Computed values

With AM05, we obtain for BaCdSeSO8 [P1] a calculated band-gap energy of 3.55 eV.
With PBEsol, we obtain for a (11-20) surface slab of BaRhCu2 (thickness ≈ 8 Å, indices referred to the ordered cell, Ni substituted for the outermost Cu) an electronic DOS in a window of about ±0.2 eV centered on the Fermi energy of 1.165 states/eV per atom, a spin polarization P close to the Fermi level of -12.66 % and a largest local magnetic moment (spin contribution) of 0.119 Bohr magnetons.
Calculations on Ti2Mo [I4/mmm] with PET-OMAD-S (machine-learned potential) yield a volume per atom of 15.9 Å3/atom.
With r²SCAN+SOC, we obtain for the Rh2Pt (0001) surface [P-3m1] (6.6 Å slab) an electronic DOS in a window of about ±0.2 eV centered on the Fermi energy of 1.799 states/eV per atom.
With PBEsol, we obtain for the Sn(Bi) defect in a sheet of SiBiTe3 (substitution level 1/6) a ΔE_sub of 0.21 eV.
Calculations on the Se(S) defect (site 2 of 3) in PtTa2S6 [C2/m] (substitution level 1/18) with r²SCAN+D3(BJ) yield an electronic DOS in a window of about ±0.4 eV centered on the Fermi energy of 0.101 states/eV per atom.
Calculations on the Hf(Nb)^0 defect (next to 4 C and 2 N) in Hf4Nb2C3N3 [P2/m] (calculated in a cell of 24 atoms) with PBEsol yield an electronic DOS in a window of about ±0.4 eV centered on the Fermi energy of 0.284 states/eV per atom.
Calculations on the Vac(Ir)^0 defect in IrRh [R-3m] (calculated in a cell of 32 atoms) with LDA yield an electronic DOS in a window of about ±0.4 eV centered on the Fermi energy of 1.172 states/eV per atom.
With SOGGA, we obtain for a neutral Se-on-Pd antisite in Ba4PdSeI2 [P2/m] (32-atom cell, from the pure elements) (remark: doubtful: it includes the strain energy of another functional's geometry) a formation energy of -3.33 eV.
With r²SCAN+rVV10, we obtain for a sheet of SnMoSe4 [Cm] (4 layers) an average distance from each atom to its closest neighbor of 2.573 Å, a distance between the outermost atomic planes of 21.88 Å and an average interlayer distance d of 6.165 Å.
Calculations on SrPtGa3 [I4mm] with PET-OMat-S (machine-learned potential) (remark: without LO-TO splitting) yield a highest Γ-point phonon frequency of 192 cm^-1.
Calculations on Ca3RhZn3 [P-1] with EV93 yield an electronic DOS in a window of about ±0.4 eV centered on the Fermi energy of 0.597 states/eV per atom.
With MACE-MPA-0 (machine-learned potential), we obtain for PbCd3Se4 [I-42m] a volume per atom of 32.9 Å3/atom.
Calculations on YRhP [I41md] with optB88-vdW yield an electronic DOS in a window of about ±0.4 eV centered on the Fermi energy of 0.542 states/eV per atom.
With r2SCAN, we obtain for MnCo3Ga2 [Cmmm] (remark: doubtful) a lowest q = 0 optical phonon frequency ν_opt (minus sign if imaginary) of 101.1 cm^-1.
With r2SCAN, we obtain for the Vac(P)^0 defect in Sr2CuP2O8 [C2/m] (calculated in a cell of 26 atoms) (remark: not the ground state) a mean outward displacement of first-shell atoms from the defect site of -0.232 Å and a maximum host-atom displacement of 1.224 Å.
With SG4, we obtain for ytterbium rhodium silicide (YbRh2Si2) [I4/mmm] an electronic DOS in a window of about ±0.4 eV centered on the Fermi energy of 0.346 states/eV per atom.
With r2SCAN, we obtain for NiPd7B4 [Cm] a volume per atom of 12.4 Å3/atom.
Calculations on Al4P2BiAs [I-4] with rSCAN yield a CBM effective mass of 0.26 m₀.
With HSE06, we obtain for Cd2Hg2ZnS5 [I-4m2] a calculated band-gap energy of 1.47 eV.
Calculations on the RuZnO4 (001) surface [P2/c] (5.0 Å slab) with optPBE-vdW yield an electronic DOS in a window of about ±0.2 eV centered on the Fermi energy of 0.688 states/eV per atom.
Calculations on the In(Ga) defect in Co3GaAl3 [R-3m] (substitution level 1/4) with HSE06 (remark: doubtful: it includes the strain energy of another functional's geometry) yield a ΔE_sub of 1.08 eV.
Calculations on the CaAuSb (10-10) surface [P63mc] (12.1 Å slab) with HSE06 yield an IP of 4.21 eV.
With HISS, we obtain for the Mg2Pd5Al (100) surface [Pbam] (5.4 Å slab) an electronic DOS in a window of about ±0.2 eV centered on the Fermi energy of 0.268 states/eV per atom.